PBEsol gives Pb2Cd2SeTe3 [Pmm2, no. 25] a cell volume per atom of 28.9 Å³ per atom.
MACE-MPA-0 (machine-learned potential) gives Ba2FePbO6 [P4/mmm, no. 123] a cell volume per atom of 14.8 Å³ per atom.